When the reaction O-WCl4* + H2O + H2O → O-WCl3(OH)* + HCl + H2O (co-reactant's ligand exchange; following O-H* + WCl5 → O-WCl4* + HCl; the grafted W is bonded to one O and one OH of the surface) on SiO2(101) surface (α-cristobalite) bearing 4.9 OH/nm² as single silanols (surface cell area 1.63 nm²) is calculated with r²SCAN+rVV10, the zero-point correction to the co-adsorption energy of both molecules before reaction is 0.20 eV and the zero-point correction to the reaction energy (from the separated reactants to the separated products) is -0.08 eV.